At the r2SCAN level, Ba2ZnNbO6 in Fm-3m shows a reflectance dip wavelength of 630 nm and a reflectance at the dip minimum of 1 %.

According to r2SCAN, C₇H₁₂N₄O₃S in P2₁, no. 4 has an electronic band gap at the r2SCAN level without SOC of 3.42 eV.

According to r2SCAN, Ba₄ScNb₃O₁₂ in Im-3m, no. 229 has a heat of formation of -3.26 eV per atom.

According to r2SCAN, Sc3RhC4 in C2/m has an unscreened free-carrier plasma energy ħω_p of 2.08 eV, a smallest principal value of unscreened ħω_p of 1.42 eV, a solar-weighted absorptance of an optically thick sample of 54 %, a visible light transmittance of a 10 nm film of 28 % and an absorptive part ε_2 of the interband dielectric function averaged from 800 to 2500 nm of 20.

According to HSE06, Bi₂CuIrO₆ in P2₁/c, no. 14 has a highest Cu on-site moment magnitude within atom-centered spheres of 0.72 μ_B, a highest Ir on-site moment magnitude within atom-centered spheres of 0.46 μ_B and a highest O on-site moment magnitude within atom-centered spheres of 0.12 μ_B.

At the r2SCAN+rVV10 level, Cs₂ThCl₈ in C2/m, no. 12 shows a shortest Cl–Cl bond length of 2.06 Å, a minimum Th–Cl interatomic distance of 2.68 Å and a minimum Cs–Cl interatomic distance of 3.36 Å.

At the HSE06 level, Tl₅Se₂Br in I4/mcm, no. 140 shows a calculated band gap E_g of 0.52 eV.

At the r2SCAN level, Sr2Pd4Ge3Si in P-4m2 shows a cell volume per atom of 19.5 Å³ per atom.

According to r2SCAN, HfCo₄Ni in F-43m, no. 216 has an unscreened free-carrier plasma energy ħω_p of 3.70 eV, an energy of the lowest-lying plasmon of 10.03 eV, a quasi-static Q_LSPR (−ε_1/ε_2) at 633 nm of 0.09, a solar-weighted absorptance of an optically thick sample of 35 %, a visible light transmittance of a 10 nm film of 20 % and an absorptive part ε_2 of the interband dielectric function averaged from 800 to 2500 nm of 58.

According to r2SCAN, CaPt₄In₆ in P-6m2, no. 187 has a bulk modulus B_0 of 112 GPa.

According to r2SCAN, YAu4Zn3 in R-3m has a reflectivity (450 nm) of 62 %, a reflectivity (550 nm) of 67 %, a reflectivity (633 nm) of 77 % and a reflectivity (650 nm) of 77 %.

According to r2SCAN, Hf2NbAl in P4/mmm has a reflectivity (450 nm) of 57 %, a reflectivity (550 nm) of 53 %, a reflectivity (633 nm) of 56 % and a reflectivity (650 nm) of 56 %.